Calculated properties

trigonal Be₂Sn₂Th (P3̄m1, no. 164) was studied in DFT-r2SCAN, where its density equals 7.52 g/cm³, its energy above competing phases equals 262 meV/atom, its cohesive energy equals 4.12 eV/atom and its states at Fermi level equals 0.18 per eV per atom.
LiCuHgS2 (P3m1) was studied in DFT-r2SCAN, where its density equals 6.10 g/cm³, its energy above competing phases equals 48 meV/atom and its states at Fermi level equals 0.02 per eV per atom.
In the lab, RhBe (Pm-3m) shows a density of 9.036 g/cm³ (X-ray density). RhBe (Pm-3m) was studied in DFT-r2SCAN, where its density equals 8.77 g/cm³, its energy above competing phases equals -72 meV/atom and its states at Fermi level equals 0.62 per eV per atom.
Pt3Ga2Al3Si (Imm2) was studied in DFT-r2SCAN, where its density equals 9.11 g/cm³, its energy above competing phases equals 8 meV/atom, its cohesive energy equals 5.04 eV/atom and its states at Fermi level equals 0.35 per eV per atom.